DFT results

r2SCAN+rVV10 predicts that SiH2(NHtBu)2 adsorbed on amorphous Al2O3 with 7.2 OH per nm² (not dissociated, surface concentration 0.45E14 cm-2) (remark: not checked against measurements; one small patch, and a learned potential made the glass; the surface is metastable, as it has a lower form) has an adsorption energy (negative if bound) of -1.26 eV. RPA@PBEsol//r2SCAN+rVV10 gives AlMe3 adsorbed on amorphous Si3N4 with 4.3 NH2 and 4.3 NH per nm² (not dissociated, surface concentration 0.86E14 cm-2) (remark: not checked against measurements; one small patch, and a learned potential made the glass; counts from the monomer, though the vapour can be largely dimers; the surface is metastable, as it has a lower form) an adsorption energy (negative if bound) of -1.40 eV. RPA@PBEsol//r2SCAN+rVV10 gives AlMe2Cl adsorbed on Si(111), with one CH3 on each top Si atom (not dissociated, surface concentration 0.87E14 cm-2) (remark: not checked against measurements; counts from the monomer, though the vapour can be largely dimers) an adsorption energy (negative if bound) of -0.32 eV. RPBE-D3//r2SCAN+rVV10 gives Ru(EtCp)2 adsorbed on bare Ge(100), with buckled dimers (p(2×2)) (not dissociated, surface concentration 0.78E14 cm-2) (remark: the same calculation in r2SCAN+rVV10 missed its lab check) an adsorption energy (negative if bound) of -0.80 eV. rev-vdW-DF2//r2SCAN+rVV10 predicts that B2H6 on an a-HfO2 surface with an OH density of 6.7 nm⁻² (not dissociated, surface concentration 0.84E14 cm-2) (remark: not checked against measurements; one small patch, and a learned potential made the glass) has an adsorption energy (negative if bound) of -0.48 eV. rev-vdW-DF2//r2SCAN+rVV10 gives SiI4 on an a-SiO2 surface with an OH density of 4.1 nm⁻² (not dissociated, surface concentration 0.69E14 cm-2) (remark: the same calculation in r2SCAN+rVV10 missed its lab check; one small patch, and a learned potential made the glass; the surface is metastable, as it has a lower form) an adsorption energy (negative if bound) of -0.69 eV. r2SCAN+rVV10//rev-vdW-DF2 predicts that surface-bound CH3 on silicon-terminated Mo5Si3(110) (remark: the same calculation in rev-vdW-DF2 missed its lab check) has an adsorption energy E_ads (negative = bound) of -2.26 eV and a ΔE_form (ref. CH4(g) and H2(g)) of 0.09 eV. r2SCAN+rVV10//rev-vdW-DF2 gives CH3Br on Mo(321) (remark: the same calculation in rev-vdW-DF2 missed its lab check) an adsorption energy E_ads (negative = bound) of -1.17 eV and a formation energy referenced to gas-phase CH4, HBr and H2 of -0.33 eV. rev-vdW-DF2 predicts that CO2(ads) on clean Rh(111) (not dissociated, surface concentration 1.01E14 cm-2) (remark: the same calculation in r2SCAN+rVV10 missed its lab check) has an adsorption energy (negative if bound) of -0.16 eV. rev-vdW-DF2 predicts that cyclic surface species [C(CHCH3)CHCHCHCH] on the Si termination of NiSi2(111) (remark: this method missed its lab check) has an adsorption energy E_ads (negative = bound) of -2.21 eV and a ΔE_form (ref. CH4(g) and H2(g)) of 6.07 eV. RPBE//rev-vdW-DF2 gives NH3 adsorbed on HfN(100) exposing both Hf and N atoms (remark: the same calculation in rev-vdW-DF2 missed its lab check; the program warned about an electronic state) an adsorption energy E_ads (negative = bound) of -0.59 eV. RPBE predicts that MeOH adsorbed on TiN(111), with a full layer of O in the places of the next N (not dissociated, surface concentration 1.08E14 cm-2) (remark: not checked against measurements; the slab relaxes otherwise than in r2SCAN+rVV10; an idealized termination) has an adsorption energy (negative if bound) of -0.14 eV. RPBE-D3//r2SCAN+rVV10 gives Al(CH3)2Cl/InP(110) (clean surface) (not dissociated, surface concentration 0.68E14 cm-2) (remark: the same calculation in r2SCAN+rVV10 missed its lab check; counts from the monomer, though the vapour can be largely dimers) an adsorption energy (negative if bound) of -1.52 eV. rev-vdW-DF2//r2SCAN+rVV10 gives Mo(NMe2)4 adsorbed on diamond(100)-(2×1), with one H on each dimer atom (not dissociated, surface concentration 0.99E14 cm-2) (remark: not checked against measurements) an adsorption energy (negative if bound) of -0.53 eV. ωB97M-V//r2SCAN+rVV10 predicts that hexafluoroacetylacetone (enol) adsorbed on Si0.5Ge0.5(100), with OH on each dimer's Si and H on its Ge, on alternate sides of the row (not dissociated, surface concentration 0.82E14 cm-2) (remark: not checked against measurements; one random arrangement of the alloy; at best metastable, as a reacted form is lower in r2SCAN+rVV10) has an adsorption energy (negative if bound) of -0.64 eV. rev-vdW-DF2 gives SiBr3Cl adsorbed on Si-terminated ZrSi2(021) (axes c < a < b) (remark: this method missed its lab check) an adsorption energy E_ads (negative = bound) of -0.48 eV and a ΔE_f [HCl(g)/SiH4(g)/HBr(g)/H2(g) reference] of -3.51 eV. rev-vdW-DF2 predicts that CH3COOH adsorbed on clean RuAl(110) (not dissociated, surface concentration 1.00E14 cm-2) (remark: the same calculation in r2SCAN+rVV10 missed its lab check) has an adsorption energy (negative if bound) of -0.89 eV. RPBE//rev-vdW-DF2 predicts that cyclic surface species [CH(SiCl3)CHCHCHCH] on the Si termination of NbSi2(10-12) (remark: the same calculation in rev-vdW-DF2 missed its lab check) has an adsorption energy E_ads (negative = bound) of -0.03 eV and a ΔE_f [HCl(g)/SiH4(g)/CH4(g)/H2(g) reference] of 4.49 eV. r2SCAN+rVV10//rev-vdW-DF2 predicts that CH2CHCCH adsorbed on Si-terminated hexagonal MoSi2(10-11) (remark: the same calculation in rev-vdW-DF2 missed its lab check) has an adsorption energy E_ads (negative = bound) of -3.97 eV and a ΔE_form (ref. CH4(g) and H2(g)) of 3.66 eV. RPBE gives HBr(ads) on clean Ir(111) (not dissociated, surface concentration 0.98E14 cm-2) (remark: the same calculation in r2SCAN+rVV10 missed its lab check; at best metastable, as a reacted form is lower in r2SCAN+rVV10) an adsorption energy (negative if bound) of -0.02 eV. RPBE-D3//r2SCAN+rVV10 predicts that EtSH adsorbed on hydroxylated hexagonal La2O3(0001), with 10.0 OH per nm² (coverage 0.83 per nm², intact) (remark: not checked against measurements; one of several forms of this termination; the surface is metastable, as it has a lower form; at best metastable, as a reacted form is lower in r2SCAN+rVV10) has an adsorption energy (negative if bound) of -0.54 eV. HSE06-D3//r2SCAN+rVV10 gives ClF3 on the chlorinated rutile TiO2(110) surface carrying 2.6 terminal and 2.6 bridging Cl atoms per nm² (not dissociated, surface concentration 0.87E14 cm-2) (remark: not checked against measurements; depends on the slab's thickness; at best metastable, as a reacted form is lower in r2SCAN+rVV10) an adsorption energy (negative if bound) of -0.93 eV. RPA@PBEsol//r2SCAN+rVV10 predicts that SiMe3Cl adsorbed on Ru(0001), with a full layer of H in fcc hollows (not dissociated, surface concentration 0.99E14 cm-2) (remark: not checked against measurements) has an adsorption energy (negative if bound) of -0.31 eV. RPBE//rev-vdW-DF2 gives CO(ads) on TiSi2(111) (C54 phase, Si termination) with a precoverage of 13.2 Si/nm² (periodic surface cell of 1.36 square nanometres) (remark: the same calculation in rev-vdW-DF2 missed its lab check on clean surfaces; the surface itself rearranges; the search may have missed a lower arrangement of the layer) an adsorption energy E_ads (negative = bound) of -0.04 eV and an adsorption energy relative to that on the clean surface (positive = destabilized) of 0.86 eV.